orthorhombic MgSnN2 (010), outermost layer MgSnN2, subsurface MgSnN2, pattern: 1 of 2 that end so, from the bulk band edges
functional: r²SCAN
CBM depth below vacuum: 4.03 eV

KBaFeO3 (021) (Cmce, #64), outermost layer Ba, subsurface O, from the bulk band edges
functional: HSE
CBM depth below vacuum: -0.38 eV

Cu2AuPS4 (001) (I-42m, #121), outermost layer half a layer of Cu, subsurface 2 S, from the bulk band edges
functional: r²SCAN
CBM depth below vacuum: 3.72 eV

Ba2SmInSe5 (010) (Cmc21, #36), outermost layer Se, subsurface InSe, from the bulk band edges
functional: r2SCAN+rVV10
remark: 4f levels left out
CBM depth below vacuum: 4.54 eV